Calculated properties

HISS run on tetragonal Ga3Pd4La2Si (#115) finished: cell volume per atom = 19.3 Å³ per atom